First-principles data

SeS<sub>3</sub> in Im-3m, #229 by LDA → cell volume per atom 17.4 Å3/atom
zinc-blende AlP in F-43m, (110) surface, 11.6 Å film by PET-OMAD-S (machine-learned potential) → surface energy per unit area 1.02 J m⁻²
rock-salt MgSe in Fm-3m, (110) surface, 7.8 Å film by PBEsol → ionization potential (IP) 5.28 eV
(0 1 0) Cd<sub>4</sub>MgSTe<sub>4</sub> surface in Cm, #8, 4.6 Å thick film by PBE → calculated minimum direct band gap 2.136 eV